Calculated properties

NaYIn<sub>2</sub>Br<sub>6</sub> [R3], applied [0001]–[11-20] shear of +5.4% by DFT (PBEsol) -> static k value 12.5
CO<sub>2</sub> [P4<sub>2</sub>/mnm] by PET-MAD-S 1.6+D3(BJ) (machine-learned potential) -> lowest ω<sub>opt</sub>(Γ) (< 0 if imaginary) 100.8 1/cm
Ta<sub>2</sub>PtPd [Cmmm], (001) biaxial strain, ε<sub>∥</sub> = +1.5%, ε<sub>⊥</sub> = 0 by HSEsol (remark: doubtful) -> energy relative to the unstrained structure 13.59 meV atom⁻¹
HfTaPtSe<sub>6</sub> [P3m1] by rVV10 -> enthalpy of formation -0.76 eV per atom